According to r2SCAN+rVV10, W$_{7}$Ta [P4/mmm] has a density of 19.08 g/cm³, an energy above competing phases of 0 meV/atom, a cohesive energy of 8.45 eV/atom and a states at Fermi level of 0.31 per eV per atom.

According to r²SCAN, ScTa4C5 [R-3m] has a density of 12.15 g/cm³, an energy above competing phases of 34 meV/atom, a cohesive energy of 8.12 eV/atom and a states at Fermi level of 0.26 per eV per atom.

At the r²SCAN level, Zn$_{17}$Tm$_{2}$ [R$\bar{3}$m] shows a density of 8.30 g/cm³, an energy above competing phases of -26 meV/atom and a states at Fermi level of 0.21 per eV per atom.

At the r²SCAN level, LiNpSb2 [P4/nmm] shows a density of 7.96 g/cm³, an energy above competing phases of -33 meV/atom, a cohesive energy of 3.58 eV/atom and a states at Fermi level of 0.18 per eV per atom.

At the r²SCAN level, TaZrSb [I4/mmm] shows a density of 10.35 g/cm³, an energy above competing phases of 13 meV/atom, a cohesive energy of 5.94 eV/atom and a states at Fermi level of 0.45 per eV per atom.

According to r²SCAN, PbBe$_{2}$GeAs$_{4}$ [I$\bar{4}$] has a density of 5.76 g/cm³, an energy above competing phases of 55 meV/atom and a cohesive energy of 3.38 eV/atom.

According to r2SCAN+rVV10, SnBa$_{2}$Te$_{3}$ [C2/m] has a density of 5.44 g/cm³, an energy above competing phases of 61 meV/atom and a cohesive energy of 4.01 eV/atom.

According to r2SCAN+U, VP$_{2}$O$_{7}$ [C2/c] has a density of 3.09 g/cm³ and an energy above competing phases of 20 meV/atom.

At the r2SCAN+U level, orthoferrite SmFeO3 [Pnma] shows a density of 7.22 g/cm³ and an energy above competing phases of -27 meV/atom. In experiments on SmFeO3 (Pnma), the density is 7.257 g/cm³ (perovskite, from unit-cell volume).

At the r²SCAN level, Pt$_{5}$La [P6/mmm] shows a density of 16.39 g/cm³, an energy above competing phases of -104 meV/atom and a states at Fermi level of 0.67 per eV per atom.

At the r2SCAN+rVV10 level, Ag$_{4}$TeSe$_{5}$ [I4/m] shows a density of 7.38 g/cm³, an energy above competing phases of 4 meV/atom, a cohesive energy of 2.96 eV/atom and a states at Fermi level of 0.44 per eV per atom.

At the r²SCAN level, Zn$_{5}$Ba$_{2}$Ge$_{3}$ [Ibam] shows a density of 6.32 g/cm³, an energy above competing phases of 16 meV/atom, a cohesive energy of 2.72 eV/atom and a states at Fermi level of 0.30 per eV per atom.